[r²SCAN+rVV10] Si3CCl8 (space group No. 2): electrons per atom (filled shells, Si 3p) = 2.0, electrons per atom (filled shells, C 2p) = 3.8, band centre from the valence band top (filled shells, C 2p) = -2.82 eV, electrons per atom (filled shells, Cl 3p) = 5.3, band centre from the valence band top (filled shells, Cl 3p) = -1.76 eV
[r2SCAN] Tl2CrPu3O12 (space group No. 12): magnetisation = 0.31 T